Computed values

| formula | space group | case | theory | result | expt. |
|---|---|---|---|---|---|
| WN$_2$ | Fd-3m, cubic | conduction electrons | HSE06 + spin-orbit coupling | highest power factor over relaxation time (300 K) 4.0 ×10¹⁰ W/(m K² s); highest power factor over relaxation time (600 K) 11 ×10¹⁰ W/(m K² s); highest power factor over relaxation time (900 K) 19 ×10¹⁰ W/(m K² s) | - |
| LaNiZnSn$_2$ | P4/nmm, tetragonal | - | PBEsol + spin-orbit coupling | plasma energy (a) 4.5 eV; plasma energy (c) 2.7 eV | - |
| Mn(N2H5)2(SO4)2 | P-1 | - | r²SCAN+U+rVV10 | rms displacement at 298 K (O, a) 0.129 Å; rms displacement at 298 K (O, b) 0.128 Å; rms displacement at 298 K (O, c) 0.140 Å | - |
| SiAsS$_3$ | C2/m, monoclinic | - | r²SCAN + spin-orbit coupling | undoped conductivity over relaxation time (900 K) 8e-05 ×10¹⁸ per Ω m s | - |
| Sr2Cu2ZnO2Se2 | I4/mmm | electrons | r²SCAN + spin-orbit coupling | Seebeck coefficient at 900 K (doping 1e+18 per cm³) -424 μV/K; Seebeck coefficient at 900 K (doping 1e+19 per cm³) -234 μV/K; Seebeck coefficient at 900 K (doping 1e+20 per cm³) -87 μV/K | - |
| RhF$_4$ | Fdd2, orthorhombic | - | r2SCAN | mean phonon frequency 320 cm-1; Debye temperature of the mean phonon frequency 615 K; widest phonon gap 113 cm-1; zero point energy 59.6 meV/atom; isochoric specific heat at 298 K 0.556 J/(g K) | - |
| Pd$_2$AgBi | Fm-3m, cubic | - | r2SCAN | plasma energy 5.9 eV; root mean square Fermi speed 0.84 ×10⁶ m/s; states of both spins at Fermi level 0.34 per eV per atom; electron phonon coupling lambda 0.60; transport electron phonon coupling 0.71; phonon energy below which half of the transport coupling lies 5.4 meV | - |
| wurtzite AlN | - | - | r2SCAN | mean linear thermal expansion at 300 K 3.1 ppm/K; mean linear thermal expansion from 300 to 1000 K 5.0 ppm/K; fully quasi harmonic thermal expansion at 300 K 3.1 ppm/K; mean Gruneisen parameter at 300 K 0.80; thermal pressure at 300 K 1.9 MPa/K; zero point swelling 0.81 % of volume | linear thermal expansion coefficient = 4.4 10⁻⁶/K (ceramic, >99.8% purity) |